First-principles data

Within r²SCAN+rVV10, YZn12 (I4/mmm) is found to have a ħω_p (largest principal component) of 7.16 eV and a difference between the maximum and minimum plasma frequencies of 2.02 eV. Within r2SCAN meta-GGA, Na₂Sr₂Ti₄VSi₂O₁₆(PO₄) (Pc) is found to have a volume per atom of 13.8 Å³/atom. Within PBEsol with the coupling to phonons, LiTa₂S₄ (P3̄m1) is found to have a linear specific heat coefficient of 8.53 mJ/(mol K²). Within r²SCAN+rVV10, NaZnPS₄ (I4̄) is found to have a formation energy per atom of -0.77 eV atom⁻¹.